DFT results

formula & space group & case & theory & remark & surface energy [J/m2] \\
\hline
tetragonal YPdAs2(101) surface & P4/nmm & 11.1 Å film & HSE06 & doubtful: it includes the strain energy of another functional's geometry & 0.84 \\
trigonal SrMgCu2Ga2(11-20) surface & P-3m1 & 8.5 Å film & SG4 & doubtful: it includes the strain energy of another functional's geometry & 1.06 \\
Ca4PdAg & P4/mcc & (110) surface, 10.4 Å film & mBEEF & doubtful: it includes the strain energy of another functional's geometry & 0.59 \\
tetragonal Hf4VGa3(101) surface & I4/mcm & 11.6 Å film & SevenNet-0 (machine-learned potential) & - & 1.66 \\
trigonal GaAlNP(11-20) surface & P3m1 & 5.2 Å film & PBEsol+D3(BJ) & doubtful: it includes the strain energy of another functional's geometry & 1.11 \\
SrMgZn2Ge2 & P-3m1 & (11-20) surface, 6.4 Å film & PBEsol & - & 0.84 \\
hexagonal Au3Cu(0001) surface & P63/mmc & 11.7 Å film & HSE06 & doubtful: it includes the strain energy of another functional's geometry & 0.84 \\
Au2Ag3 & C2/m & (001) surface, 9.1 Å film & HSE06 & doubtful: it includes the strain energy of another functional's geometry & 0.98 \\